First-principles data

Cd2PdY3 in P4/mmm, no. 123 / GGA-PBEsol / formation energy: -0.5 eV/atom
Ti2Ge2Te7 in C2/m / GGA-PBEsol / formation energy: -0.2 eV/atom
In7P4Sb3 in R3m / r²SCAN / formation energy: -0.3 eV/atom
V2Sc2O7 in C2/m, no. 12, ferromagnetic order / SCAN (remark: doubtful: it includes the strain energy of another functional's geometry) / formation energy: -3.2 eV/atom
TaZrC2 in C2/m / r²SCAN / formation energy: -0.9 eV/atom
SnCu2SrSb2 in P-3m1, no. 164 / DFT-LDA / formation energy: -0.3 eV/atom
InCsS2 in R-3m, no. 166 / GGA-PBEsol / formation energy: -0.9 eV/atom
Pd4CuSe in C2/m, no. 12 / vdW-DF-cx (remark: doubtful: it includes the strain energy of another functional's geometry) / formation energy: -0.1 eV/atom